* GaP(001)-(2×2), H-covered, neutral N atom on P's site, 1.18 nm² periodic cell with one H atom on every dimer: rev-vdW-DF2//r²SCAN+rVV10 (remark: r2SCAN+rVV10 missed its lab check) segregation energy from the ninth atomic layer to the top atomic layer (a covered site) (negative if favourable) -0.41 eV, segregation energy from the ninth atomic layer to the top atomic layer (a threefold site next to one anion) (negative if favourable) -0.12 eV, segregation energy E(atomic layer 3) − E(atomic layer 9) -0.56 eV, segregation energy E(atomic layer 5) − E(atomic layer 9) -0.03 eV, energy change on moving the solute from the ninth to the seventh atomic layer (negative if favourable) -0.13 eV
* H-covered GaP(001)-2×2, neutral Bi atom on P's site, one H on each dimer, 1.18 nm² cell: r²SCAN+rVV10 (remark: this method missed its lab check; includes a rearrangement of the surface) segregation energy from the ninth atomic layer to the top atomic layer (a covered site) (negative if favourable) -0.45 eV